Calculated properties

compound; space group; method; mean Bader basin volume (La) [Å³]; mean Bader basin volume (Y) [Å³]; mean Bader basin volume (In) [Å³]
La2YIn9; P4/mmm; DFT-r2SCAN; 23.6; 17.6; 27.8